Calculated properties

1. tetragonal LaY2Pd9 [P4/mmm], Lu substituting for Y, 1 in 4: r²SCAN density of states within about 0.4 eV of the Fermi level 0.412 states/eV per atom
2. Hf3Zr3CoSb2 [P-62m]: OFR2 density of states within about 0.4 eV of the Fermi level 0.814 states/eV per atom
3. orthorhombic Cu3Au3In2 [Pmmm]: BLYP density of states within about 0.4 eV of the Fermi level 0.296 states/eV per atom
4. hexagonal trinickel silicide [P63/mmc]: GGA-PBEsol density of states within about 0.4 eV of the Fermi level 0.782 states/eV per atom
5. tetragonal Zr2RuPd [P4/mmm], Co substituting for Ru, 1 in 8: GGA-PBEsol density of states within about 0.4 eV of the Fermi level 0.873 states/eV per atom, spin polarisation near the Fermi level 0.03 %, net spin moment of the cell 0.734 μB, largest spin moment on one atom 0.910 μB
6. tetragonal Y2Pt5Si2 [P4/mmm], neutral Si vacancy, 36-atom cell: HSE density of states within about 0.4 eV of the Fermi level 0.297 states/eV per atom
7. V6AlGe [Pm-3]: HSE density of states within about 0.4 eV of the Fermi level 0.774 states/eV per atom, spin polarisation near the Fermi level -39.45 %, largest spin moment on one atom 0.375 μB
8. cubic CuSn2 [Fm-3m]: HSE (remark: doubtful) density of states within about 0.4 eV of the Fermi level 0.419 states/eV per atom
9. trigonal HfTiGe [P31m]: HSE density of states within about 0.4 eV of the Fermi level 0.416 states/eV per atom
10. tetragonal Fe2AlGe [P4/mmm], neutral antisite Fe on the Al sublattice, 32-atom cell: GGA-PBEsol density of states within about 0.4 eV of the Fermi level 0.856 states/eV per atom, spin polarisation near the Fermi level -0.37 %, largest spin moment on one atom 2.293 μB
11. cubic NiSn2 [Fm-3m], neutral Ni vacancy, 24-atom cell: WC (remark: doubtful) density of states within about 0.4 eV of the Fermi level 0.401 states/eV per atom
12. monoclinic Zr3Ti4NiSi8 [Pm], neutral Si vacancy (site 1 of 8), 32-atom cell: HSE12s density of states within about 0.4 eV of the Fermi level 0.446 states/eV per atom
13. orthorhombic Pd5Al3 [Pbam], Cd substituting for Pd (next to 6 Al and 7 Pd), 1 in 20: r2SCAN+SOC density of states within about 0.4 eV of the Fermi level 0.334 states/eV per atom
14. La2PdCu3Ge4 [P-4m2]: r2SCAN+SOC density of states within about 0.4 eV of the Fermi level 0.406 states/eV per atom
15. monoclinic Ba8AuN2 [C2/m], Sr substituting for Ba (6-fold site), 12.5% Sr: r²SCAN density of states within about 0.4 eV of the Fermi level 0.812 states/eV per atom
16. LuScGe2 [Pm]: WC density of states within about 0.4 eV of the Fermi level 0.493 states/eV per atom
17. Y4CNSe2 [P2/m], S substituting for N, 1 in 4: r²SCAN density of states within about 0.4 eV of the Fermi level 0.269 states/eV per atom
18. Heusler Co2MnGa [Fm-3m]: r²SCAN density of states within about 0.4 eV of the Fermi level 0.710 states/eV per atom, spin polarisation near the Fermi level 19.03 %, largest spin moment on one atom 2.843 μB; vs experiment: ordered moment = 3 μB (L21, for Mn)
19. YCu3Al2 [Cmcm], neutral Y-on-Al antisite, 24-atom cell: HSE density of states within about 0.4 eV of the Fermi level 0.345 states/eV per atom
20. Co5Pd [P-3m1], Ag substituting for Pd, 25% Ag: r²SCAN density of states within about 0.4 eV of the Fermi level 0.759 states/eV per atom, spin polarisation near the Fermi level -63.60 %, net spin moment of the cell 37.1 μB, largest spin moment on one atom 2.012 μB
21. rhombohedral Ta5V2C7 [R-3m], P substituting for C (site 4 of 4), 14.3% P: GGA-PBEsol density of states within about 0.4 eV of the Fermi level 0.434 states/eV per atom
22. orthorhombic Y5Ir2Ga [Fmmm], Hg substituting for Ga, 1 in 4: LDA density of states within about 0.4 eV of the Fermi level 0.948 states/eV per atom
23. trigonal Zr3RuAl3Ge2 [P31m], In substituting for Ge, 1 in 6: GGA-PBEsol density of states within about 0.4 eV of the Fermi level 0.536 states/eV per atom
24. beta-MoB2 [R-3m]: LDA density of states within about 0.4 eV of the Fermi level 0.293 states/eV per atom